Calculated properties

TASK run on interstitial H near the monoclinic HfO₂(001)/amorphous SiO₂ interface, in monoclinic HfO₂, 2.3 Å from interface 2, bonded to 1 O in the +1 charge state and to 2 Hf in the -1 charge state (remark: one site in one model; one charge is only metastable; its depth differs with its charge; the same calculation in HSE06 missed its lab check) finished: height of the +1/0 charge-state transition level above the valence band maximum of monoclinic HfO₂ = 6.02 eV